amorphous SiO2 with 4.1 OH/nm², reaction O-H* + (O)2WCl3* → (O)3WCl2* + HCl (later ligand exchange; following O-H* + WCl5 → O-WCl4* + HCl and then O-H* + O-WCl4* → (O)2WCl3* + HCl; the grafted W is bonded to two O of the surface), lateral cell area of 1.45 nm² by r2SCAN+rVV10 (remark: one patch of a glass that a learned potential made) => zero-point correction to the activation barrier -0.14 eV
stepped H-covered Si(001)-(2×1) with SB steps of the nonrebonded type, reaction GeH4(g) + H* → GeH3* + H2(g) (exchange with a surface group; the molecule's Ge atom gives one of its own H atoms to the leaving group, and takes the surface's) at a surface Si atom at a step's edge, lateral cell area of 4.73 nm² by r2SCAN+rVV10 (remark: the saddle covers only part of the step) => zero-point correction to the activation barrier (from the adsorbed state) -0.12 eV, zero-point correction to the transition-state energy (relative to the separated reactants) -0.09 eV
clean Ge(001)-2x1, reaction GeH4(g) → GeH3* + H* (dissociative adsorption; GeH3 goes to the Ge atom and H to the Si atom) at the two atoms of one dimer (bare Ge and bare Si), lateral cell area of 2.56 nm² by r2SCAN+rVV10 => zero-point correction to the activation barrier (from the adsorbed state) -0.04 eV, zero-point correction to the transition-state energy (relative to the separated reactants) -0.01 eV, zero-point correction to the adsorption energy before reaction 0.03 eV, zero-point correction to the reaction energy (from the separated reactants to the product) 0.04 eV